We ran r²SCAN+rVV10 on a polar o-phase (Pca21) HfO<sub>2</sub> (111) film with 4 layers of metal ions and vacuum on both sides (polar c axis, 45 Å² surface cell with 4 H<sub>2</sub>O adsorbed per face and 1 H⁺ moved from the P+ face to the P− face) (remark: not checked against measurements) and found that its effective coordination number in cation layer 1, counted from the positively polarized surface is 6.8, its effective coordination number in cation layer 2, counted from the positively polarized surface is 6.8, its effective coordination number in cation layer 3, counted from the positively polarized surface is 6.8 and its effective coordination number in cation layer 4, counted from the positively polarized surface is 6.7.